| Formula | Case | Functional | Remark | Initial-state Ga 1s binding-energy shift (relative to its element's mean in the defect-free film) [eV] | Initial-state Ga 1s binding-energy shift (relative to the same atom without the defect) [eV] |
|---|---|---|---|---|---|
| amorphous In-Ga-Zn oxide (In:Ga:Zn = 1:1:2) | Ga atom (bonded to 4 O; 3.41 Å from the defect) at interstitial H (charge -1; as H on metal; nearest metals Ga at 1.6 Å, Ga at 2.4 Å, In at 2.4 Å, Zn at 2.5 Å and Zn at 3.2 Å) | r2SCAN | not checked against measurements; a learned potential made the glass; usually not the lowest form at this charge; without the cell's charged background, about 0.2 eV higher per unit of positive charge; with the core hole its sign may differ | 0.08 | -0.11 |
| amorphous indium gallium zinc oxide with an atomic ratio of In:Ga:Zn = 1:3:2 | Ga atom (bonded to 4 O; 2.98 Å from the defect) at interstitial H (charge -1; as a hydroxyl; nearest metals Zn at 2.4 Å, In at 2.7 Å, Ga at 2.7 Å, Zn at 2.7 Å and In at 2.8 Å) | r2SCAN | not checked against measurements; a learned potential made the glass; metals trap two of the electrons, and in HSE06 such forms are almost never as stable as charge +1; includes a lasting rearrangement of the glass; without the cell's charged background, about 0.2 eV higher per unit of positive charge; with the core hole its sign may differ | -0.31 | -0.10 |
| amorphous In-Ga-Zn oxide (In:Ga:Zn = 1:2:1) | Ga atom (bonded to 5 O; 3.88 Å from the defect) at interstitial H (charge +1; as a hydroxyl; nearest metals Zn at 2.3 Å, Ga at 2.5 Å, In at 2.7 Å, Zn at 2.8 Å and Ga at 3.0 Å) | r2SCAN | not checked against measurements; a learned potential made the glass; includes a lasting rearrangement of the glass; without the cell's charged background, about 0.2 eV higher per unit of positive charge; with the core hole its sign may differ | 0.00 | 0.11 |
| glassy InGaZnO₄ | Ga atom (neighbours O at 1.92, 1.95, 1.98, 2.00 and 2.03 Å; H at 1.83 Å; nearest metal Zn at 2.85 Å; 1.83 Å from the defect) at interstitial H (charge -1; as H on metal; nearest metals Ga at 1.8 Å, In at 1.9 Å, Ga at 2.7 Å, Zn at 3.0 Å and In at 3.1 Å) | r2SCAN | not checked against measurements; a learned potential made the glass; usually not the lowest form at this charge; without the cell's charged background, about 0.2 eV higher per unit of positive charge; with the core hole its sign may differ | -0.31 | -0.35 |